First-principles data

FrUTaO6 in No. 4, temperature: 300 / PBEsol / κL along the c axis at 300 K from the phonon BTE with PBEsol 1.10 W m-1 K-1
YAB (YAl3(BO3)4) in R32, temperature: 300 / PBEsol / κL along the c axis at 300 K from the phonon BTE with PBEsol 9.85 W m-1 K-1; vs lab value: thermal conductivity = 11.591 W/(m K) (single crystal, along c)
rutile-type MgH2, temperature: 300 / PBEsol / κL along the c axis at 300 K from the phonon BTE with PBEsol 35.56 W m-1 K-1